Computed values

We ran r2SCAN + spin-orbit coupling on Mg2Co2Ge (No. 127) and found that its MCA constant is 0.51 MJ/m³ and its E_MCA is 0.12 meV per magnetic atom.